First-principles data

At the r2SCAN meta-GGA level, an Au interstitial defect in m-hafnium dioxide (spin-polarized, total moment 1 μB at charge state 0 and 0 μB at charge state -1) (remark: one charge is never the lowest (negative U); the host also self-traps holes; such energies were too low in their lab check) shows a vertical emission energy if radiative (hole capture at charge -1) of 1.22 eV and a vertical photoionization energy (hole release from charge 0) of 3.86 eV.
According to HSE06 hybrid DFT, an Ir interstitial defect in α-quartz silicon dioxide [No. 154] (overall spin moment 0 μB when the defect charge is -1, 1 μB when it is -2, metastable arrangement when it is -1) (remark: such energies were too low in their lab check) has a vertical emission energy if radiative (electron capture at charge -1) of 0.12 eV, a vertical photoionization energy (electron release from charge -2) of 3.05 eV, a vertical emission energy if radiative (hole capture at charge -2) of 4.77 eV and a vertical photoionization energy (hole release from charge -1) of 7.71 eV.